{"compound": "Sr2InAlS5", "space_group": "Cmc21", "method": "DFT (r2SCAN)", "energy separation between the two highest valence bands [eV]": 0.00}
{"compound": "LiAuCl4 (lithium tetrachloroaurate)", "space_group": "C2/c, no. 15", "method": "DFT (r2SCAN)", "energy separation between the two highest valence bands [eV]": 0.01}
{"compound": "Mg2In2Se4S", "space_group": "P-3m1", "method": "r2SCAN+rVV10", "energy separation between the two highest valence bands [eV]": 0.00}
{"compound": "Li4Sm3DyTe8", "space_group": "R-3m, no. 166", "method": "r2SCAN+rVV10", "energy separation between the two highest valence bands [eV]": 0.02}
{"compound": "MgS2O6·6H2O", "space_group": "P-1, no. 2", "method": "r2SCAN+rVV10", "energy separation between the two highest valence bands [eV]": 0.08}
{"compound": "Ca2(HF)2(AsF6)(HF2)2F", "space_group": "P4_322, no. 95", "method": "DFT (r2SCAN)", "energy separation between the two highest valence bands [eV]": 0.00}
{"compound": "KTl2InBr6", "space_group": "R-3, no. 148", "method": "r2SCAN+rVV10", "energy separation between the two highest valence bands [eV]": 0.15}
{"compound": "CdB2O2(OH)4", "space_group": "C2/c", "method": "DFT (r2SCAN)", "energy separation between the two highest valence bands [eV]": 0.13}
{"compound": "BaCaAsH", "space_group": "P6_3mc, no. 186", "method": "r2SCAN+rVV10", "energy separation between the two highest valence bands [eV]": 0.02}
{"compound": "CaAl2O(BO3)2", "space_group": "R-3c, no. 167", "method": "DFT (r2SCAN)", "energy separation between the two highest valence bands [eV]": 0.00}
{"compound": "Cu3PS4", "space_group": "I-42m", "method": "DFT (r2SCAN)", "energy separation between the two highest valence bands [eV]": 0.00}
{"compound": "PbNb2O6 (lead metaniobate)", "space_group": "R3, no. 146", "method": "DFT (r2SCAN)", "energy separation between the two highest valence bands [eV]": 0.21}